First-principles data

Formula & System & Method & Remark & Log10 of the rate constant of the reaction from the adsorbed state in s⁻¹ (250 °C) \\
\hline
amorphous MoO3 with 4.1 OH per nm² (a model of molybdenum's native oxide), carrying the product of O-H* + MoO2Cl2 → O-MoO2Cl* + HCl & reaction MoO2Cl* + H2 → MoHOCl(OH)*, in-plane cell area 1.46 nm², pressure of the gas 10 Pa & transition-state theory on HSE06-D3(BJ)//r²SCAN+rVV10 & not checked against measurements; one patch of a glass that a learned potential made; the precursor's own reaction is doubtful & -5.2 \\
amorphous TiO$_{2}$ with 4.1 OH/nm² & reaction O-[C3H9Si]* + Ru(EtCp)2 → O-Ru(EtCp)* + [C3H9Si]EtCp (Ru(EtCp)2 = bis(ethylcyclopentadienyl)ruthenium) at a full inhibitor layer of (dimethylamino)trimethylsilane (bound by SiMe3(NMe2) + H* → SiC3H9* + C2H7N; 3.4 per nm²), less one molecule per cell,, in-plane cell area 1.46 nm², pressure of the gas 10 Pa & transition-state theory on rev-vdW-DF2//r²SCAN+rVV10 & not checked against measurements; one patch of a glass that a learned potential made; with estimated vibrations & -27.1 \\